Calculated properties

the cubic Ru2FePb(110) surface (Fm-3m, no. 225) (film 6.6 angstroms in thickness) was studied in PET-OMat-S (machine-learned potential), where its surface energy γ equals 1.39 J m⁻².
Within PET-OMat-S (machine-learned potential), the orthorhombic FeCo4(001) surface (Immm, no. 71) (film 6.3 angstroms in thickness) is found to have a surface energy γ of 2.43 J m⁻².